Ga2AlNAs2 (space group Cm, no. 8), (010) facet, t_film = 3.7 Å
functional: DFT-r2SCAN
ionisation energy: 5.8 eV